Computed values

Cr₃(P₂O₇)₂ (space group No. 14) | r2SCAN+U | average QTAIM charge of Cr: 1.86 e | average QTAIM charge of P: 3.88 e | average QTAIM charge of O: -1.51 e
NaTl₂AsO₄ (space group No. 11) | DFT-r2SCAN | average QTAIM charge of Na: 0.89 e | average QTAIM charge of Tl: 0.74 e | average QTAIM charge of As: 2.76 e | average QTAIM charge of O: -1.28 e
SrPd₆As₂ (space group No. 123) | DFT-r2SCAN | average QTAIM charge of Sr: 1.45 e | average QTAIM charge of Pd: -0.16 e | average QTAIM charge of As: -0.24 e
Ti₃CuGa₃ (space group No. 12) | DFT-r2SCAN | average QTAIM charge of Ti: 1.10 e | average QTAIM charge of Cu: -0.80 e | average QTAIM charge of Ga: -0.83 e
LaSnSb₃ (space group No. 57) | r2SCAN+rVV10 | average QTAIM charge of La: 1.48 e | average QTAIM charge of Sn: 0.28 e | average QTAIM charge of Sb: -0.58 e
CaMn4Ge6 (space group I-42m) | DFT-r2SCAN | average QTAIM charge of Ca: 1.40 e | average QTAIM charge of Mn: 0.33 e | average QTAIM charge of Ge: -0.45 e
NiTiF₆ (space group No. 148) | r2SCAN+U | average QTAIM charge of Ni: 1.56 e | average QTAIM charge of Ti: 2.61 e | average QTAIM charge of F: -0.70 e
Sc3Pd5Ag (space group P63/mcm) | DFT-r2SCAN | average QTAIM charge of Sc: 1.66 e | average QTAIM charge of Pd: -0.93 e | average QTAIM charge of Ag: -0.31 e
Li₂Ba₂UO₆ (space group No. 166) | DFT-r2SCAN | average QTAIM charge of Li: 0.88 e | average QTAIM charge of Ba: 1.60 e | average QTAIM charge of U: 2.92 e | average QTAIM charge of O: -1.31 e
SrLaMn₂O₆ (space group No. 121) | r2SCAN+U | average QTAIM charge of Sr: 1.62 e | average QTAIM charge of La: 2.17 e | average QTAIM charge of Mn: 1.91 e | average QTAIM charge of O: -1.27 e
SrLaMnRuO₆ (space group No. 7) | r2SCAN+U | average QTAIM charge of Sr: 1.62 e | average QTAIM charge of La: 2.16 e | average QTAIM charge of Mn: 1.62 e | average QTAIM charge of Ru: 2.03 e | average QTAIM charge of O: -1.24 e
Li₈CuN₃ (space group No. 12) | DFT-r2SCAN | average QTAIM charge of Li: 0.85 e | average QTAIM charge of Cu: 0.00 e | average QTAIM charge of N: -2.26 e
6H-RbZnF₃ | DFT-r2SCAN | average QTAIM charge of Rb: 0.91 e | average QTAIM charge of Zn: 1.50 e | average QTAIM charge of F: -0.80 e
BeAlH₅ (space group No. 4) | DFT-r2SCAN | average QTAIM charge of Be: 1.66 e | average QTAIM charge of Al: 2.39 e | average QTAIM charge of H: -0.81 e
Ta₅Ir₄Au (space group No. 123) | DFT-r2SCAN | average QTAIM charge of Ta: 1.24 e | average QTAIM charge of Ir: -1.30 e | average QTAIM charge of Au: -1.02 e
Ba₂PdInO₆ (space group No. 225) | DFT-r2SCAN | average QTAIM charge of Ba: 1.59 e | average QTAIM charge of Pd: 1.63 e | average QTAIM charge of In: 2.02 e | average QTAIM charge of O: -1.14 e
ZrPd3 (space group P63/mmc) | DFT-r2SCAN | average QTAIM charge of Zr: 1.81 e | average QTAIM charge of Pd: -0.60 e
SrMgAg₂Ge (space group No. 44) | DFT-r2SCAN | average QTAIM charge of Sr: 1.41 e | average QTAIM charge of Mg: 1.47 e | average QTAIM charge of Ag: -0.80 e | average QTAIM charge of Ge: -1.28 e
CeYS₃ (space group No. 62) | DFT-r2SCAN | average QTAIM charge of Ce: 1.88 e | average QTAIM charge of Y: 2.03 e | average QTAIM charge of S: -1.31 e
C₁₆H₁₃Cl (space group No. 2) | r2SCAN+rVV10 | average QTAIM charge of C: -0.03 e | average QTAIM charge of H: 0.06 e | average QTAIM charge of Cl: -0.26 e
Ta₅W (space group No. 12) | DFT-r2SCAN | average QTAIM charge of Ta: 0.17 e | average QTAIM charge of W: -0.86 e
Ba3Ga8 (space group Immm) | DFT-r2SCAN | average QTAIM charge of Ba: 1.22 e | average QTAIM charge of Ga: -0.46 e
Sc8GeTe4Se3 (space group R-3m) | DFT-r2SCAN | average QTAIM charge of Sc: 1.56 e | average QTAIM charge of Ge: -2.13 e | average QTAIM charge of Te: -1.36 e | average QTAIM charge of Se: -1.63 e
CaCuZn4 (space group Pmma) | DFT-r2SCAN | average QTAIM charge of Ca: 1.36 e | average QTAIM charge of Cu: -0.57 e | average QTAIM charge of Zn: -0.20 e